First-principles data

LaIr2 [Fd-3m] by DFT (r2SCAN) -> electronic density of states near the Fermi level (within about 0.4 eV) 0.663 states/eV per atom
Ti3InS6 [P-3m1] by r2SCAN+rVV10 -> electronic density of states near the Fermi level (within about 0.4 eV) 0.372 states/eV per atom
Hf2PdSi2 [C2/m], (010) surface, 7.8 Å film by rev-vdW-DF2 (remark: doubtful: it includes the strain energy of another functional's geometry) -> surface energy σ 2.52 J m-2
Pt4Cu5(100) slab [I4/mmm], 15.8 Å film by MEAM (force field) -> surface energy σ 1.75 J m-2
L21 TiCo2Al(110) slab, 8.1 Å film by DFT (r2SCAN) -> net spin moment 0.36 μ_B/atom
Ga3B2NP4(11-20) slab [R3m], 5.2 Å film by optPBE-vdW -> workfunction 5.43 eV
NbO, (110) film, about 10 Å thick by r2SCAN+rVV10 -> electronic density of states near the Fermi level (within about 0.2 eV) 0.554 states/eV per atom
TiTa2Ru4Al [R-3m], (11-20) surface, 4.3 Å film by r2SCAN+SOC -> electronic density of states near the Fermi level (within about 0.2 eV) 0.603 states/eV per atom